First-principles data

When GaAl3Sb2As2 (space group Fmm2) (ε_biax = +1.6% in the (001) plane) is calculated with MACE-MPA-0 (machine-learned potential), the energy relative to the unstrained cell is 3.017 meV/atom and the mean in-plane stress, positive in tension is 1.121 GPa.
When InAlO3 (space group R32) (+0.8% biaxial strain in the (11-20) plane) is calculated with MACE-MPA-0 (machine-learned potential), the energy relative to the unstrained cell is 1.246 meV/atom and the mean in-plane stress, positive in tension is 2.332 GPa.